Task: estimate the LDA result for InGaAsSb (Pmm2) (uniaxial strain ε = -4.5% along [100]).
Answer: strain-induced change in total energy 13.28 meV/atom and uniaxial stress (tension positive) -3.452 GPa